We ran DD-PBE0 on HSE06 geometries on Cl on O's site next to F on O's site in alpha-Al2O3 [R-3c] (charge -1, spin 1/2, about C1 symmetry, nucleus: O with 4 Al at 1.83 to 2.14 Å, 3.34 Å from the atom with the most spin) (remark: this charge is never the stable one) and found that its Fermi contact hyperfine coupling a_iso of ¹⁷O is -38.9 MHz, its axial component of the ¹⁷O hyperfine tensor, (A∥ − A_iso)/2 is -3.99 MHz, its nuclear quadrupole coupling constant of ¹⁷O is 2.99 MHz and its spin density integrated over the atom's Voronoi cell is 0.034 electrons.

When hafnium-site technetium in monoclinic hafnia (charge +2, spin 1/2, about C1 symmetry, nucleus: O with 1 Tc at 1.82 Å and 2 Hf at 2.24 to 2.25 Å, 1.82 Å from the atom with the most spin) is calculated with DD-PBE0 on HSE06 geometries, the Fermi contact hyperfine coupling a_iso of ¹⁷O is 1.75 MHz, the axial component of the ¹⁷O hyperfine tensor, (A∥ − A_iso)/2 is -11.9 MHz, the nuclear quadrupole coupling constant of ¹⁷O is 5.10 MHz and the spin density integrated over the atom's Voronoi cell is 0.025 electrons.

When zirconium-site scandium in monoclinic zirconium dioxide (charge 0, spin 1/2, about C1 symmetry, nucleus: O with 3 Zr at 2.04 to 2.18 Å, 2.82 Å from the atom with the most spin) is calculated with DD-PBE0 on HSE06 geometries (remark: a lower, rearranged state exists), the Fermi contact hyperfine coupling a_iso of ¹⁷O is -6.48 MHz, the axial component of the ¹⁷O hyperfine tensor, (A∥ − A_iso)/2 is -8.05 MHz, the nuclear quadrupole coupling constant of ¹⁷O is -1.15 MHz and the spin density integrated over the atom's Voronoi cell is 0.046 electrons.

When a complex of an interstitial lithium atom and silicon-site germanium in low quartz (silica) (charge 0, spin 1/2, about C1 symmetry, nucleus: O with 1 Si at 1.61 Å, 1 Li at 1.87 Å and 1 Ge at 1.88 Å, 1.88 Å from the atom with the most spin) is calculated with DD-PBE0 on HSE06 geometries (remark: this charge is never the stable one), the Fermi contact hyperfine coupling a_iso of ¹⁷O is -21.7 MHz, the axial component of the ¹⁷O hyperfine tensor, (A∥ − A_iso)/2 is -1.83 MHz, the nuclear quadrupole coupling constant of ¹⁷O is -5.77 MHz and the spin density integrated over the atom's Voronoi cell is 0.010 electrons.